amorphous InGaZnO4 of low density (5.24 g/cm³), In atom (neighbours O at 2.05, 2.10, 2.11, 2.13 and 2.14 Å; nearest metal In at 3.19 Å; 3.24 Å from the defect) at interstitial H (charge 0; as H on metal; nearest metals Zn at 1.8 Å, Ga at 3.1 Å, Zn at 3.2 Å, In at 3.2 Å and In at 3.3 Å) by HSE06 on r2SCAN geometries (remark: a learned potential made the glass; this method's Ga and In couplings were 30 to 70% too small in two measured radicals; the isotropic part lacks core polarization; this form is never the stable one in HSE06) => isotropic hyperfine interaction with the indium-115 nucleus -30.3 MHz, smallest-magnitude eigenvalue of the In-115 hyperfine matrix -28.6 MHz, second-strongest principal hyperfine coupling to the indium-115 nucleus -29.9 MHz, strongest principal hyperfine coupling to the indium-115 nucleus -32.2 MHz